Computed values

At the HSE06 hybrid DFT level, a (100) slab of Ta2ZnO6 in No. 44 (5.6 Å film) shows an E_surf of 0.75 J/m².
According to AM05, the (101) surface of Rh2Pt3 in I4/mmm (8.1 Å film) (remark: doubtful: it includes the strain energy of another functional's geometry) has an E_surf of 2.60 J/m².
At the DFT (PBEsol) level, a (100) slab of InCuPt2 in No. 139 (6.0 Å film) shows an E_surf of 1.71 J/m².
According to r2SCAN meta-GGA, a (001) slab of Ni2Zr5 in No. 15 (9.3 Å film) has an E_surf of 1.74 J/m².
At the HSE06 hybrid DFT level, a (100) slab of CuRhTi6 in No. 139 (6.4 Å film) (remark: doubtful: it includes the strain energy of another functional's geometry) shows an E_surf of 1.98 J/m².
At the PET-OMat-S (machine-learned potential) level, a (11-20) slab of La3GeS2 in No. 164 (6.4 Å film) shows an E_surf of 0.98 J/m².
According to SevenNet-0 (machine-learned potential), a (001) slab of MnTiO4 in No. 13 (9.7 Å film) (remark: not the ground state) has an E_surf of 0.80 J/m².
At the DFT (PBEsol) level, a (11-20) slab of AlMoN2 in No. 156 (4.5 Å film) shows an E_surf of 1.59 J/m².
At the vdW-DF-C09 level, a (010) slab of CuNiZr2 in No. 11 (8.3 Å film) (remark: doubtful: it includes the strain energy of another functional's geometry) shows an E_surf of 2.40 J/m².
According to BLYP, a (100) slab of tetragonal SrCsCl3 (15.5 Å film) has an E_surf of 0.24 J/m².
At the optB88-vdW level, the (110) surface of NbO in Pm-3m (6.9 Å film) (remark: doubtful: it includes the strain energy of another functional's geometry) shows an E_surf of 2.75 J/m².
At the HSE06 hybrid DFT level, the (11-20) surface of Mo4C3 in R3m (4.5 Å film) (remark: doubtful: it includes the strain energy of another functional's geometry) shows an E_surf of 2.71 J/m².
According to HSE06 hybrid DFT, a (11-20) slab of NiPdCo6 in No. 156 (3.8 Å film) (remark: doubtful: it includes the strain energy of another functional's geometry) has an E_surf of 1.49 J/m².
According to DFT (PBEsol), a (101) slab of Ga2V6C in No. 139 (4.4 Å film) has an E_surf of 2.38 J/m².
At the DFT-LDA level, a (100) slab of Ni2CoW in No. 139 (7.0 Å film) (remark: doubtful: it includes the strain energy of another functional's geometry) shows an E_surf of 3.41 J/m².
According to DFT-LDA, the (110) surface of rock-salt GaTe in Fm-3m (10.2 Å film) (remark: doubtful: it includes the strain energy of another functional's geometry) has an E_surf of 0.59 J/m².
According to r2SCAN meta-GGA, a (11-20) slab of AuLaAsH in No. 156 (6.5 Å film) (remark: doubtful: it includes the strain energy of another functional's geometry) has an E_surf of 0.73 J/m².
At the r²SCAN-L level, a (101) slab of AuNb2Ta3 in No. 123 (12.6 Å film) (remark: doubtful: it includes the strain energy of another functional's geometry) shows an E_surf of 2.32 J/m².
At the r²SCAN+SOC level, a (110) slab of W4V5Nb in No. 123 (8.6 Å film) (remark: doubtful: it includes the strain energy of another functional's geometry) shows an E_surf of 2.93 J/m².
According to PET-MAD-S 1.6 (machine-learned potential), the (100) surface of BeZnGe2As4 in I-42m (5.5 Å film) has an E_surf of 0.99 J/m².
At the r²SCAN+rVV10 level, a (100) slab of Ru2CaGeAs in No. 107 (6.3 Å film) (remark: doubtful: it includes the strain energy of another functional's geometry) shows an E_surf of 1.93 J/m².
At the EAM (force field) level, a (10-10) slab of Al2AgCo in No. 164 (9.8 Å film) shows an E_surf of 1.09 J/m².
At the SevenNet-l3i5 (machine-learned potential) level, a (0001) slab of Sn12CuAu6 in No. 148 (7.6 Å film) shows an E_surf of 0.27 J/m².
At the SevenNet-0 (machine-learned potential) level, the (100) surface of BaSF in C2/m (5.9 Å film) shows an E_surf of 0.44 J/m².
At the PET-OMAD-S (machine-learned potential) level, a (110) slab of GaO in No. 44 (11.5 Å film) shows an E_surf of 1.76 J/m².
According to HSE06 hybrid DFT, a (110) slab of Mo4W3Ta4 in No. 12 (8.9 Å film) (remark: doubtful: it includes the strain energy of another functional's geometry) has an E_surf of 3.34 J/m².
According to r²SCAN+SOC, the (001) surface of Ca4PdIn in C2/c (5.6 Å film) (remark: doubtful: it includes the strain energy of another functional's geometry) has an E_surf of 0.60 J/m².
According to DFT-LDA, a (11-20) slab of AlZn2PtY4 in No. 166 (12.4 Å film) (remark: doubtful: it includes the strain energy of another functional's geometry) has an E_surf of 1.41 J/m².
At the PET-OMAD-S (machine-learned potential) level, a (100) slab of Sn2Mg2Sr in No. 129 (4.7 Å film) shows an E_surf of 0.57 J/m².
At the MEAM (force field) level, a (100) slab of Pt5Co in No. 65 (7.7 Å film) shows an E_surf of 2.29 J/m².
According to PET-OMat-S (machine-learned potential), the (010) surface of IrBiP in P21/c (9.4 Å film) has an E_surf of 0.83 J/m².
At the r²SCAN+D3(BJ)-ATM level, the (100) surface of InAl4P5 in I-4 (8.8 Å film) shows an E_surf of 1.79 J/m².